Calculated properties

Mg2Pt3O8 (R-3m) by GGA-PBEsol → c13 85.90 GPa, c33 222.8 GPa, c44 18.74 GPa, Poisson's ratio (Voigt–Reuss–Hill average) 0.361, longitudinal sound velocity vl (polycrystalline) 4.888 km/s, S-wave velocity of the polycrystalline material 2.277 km/s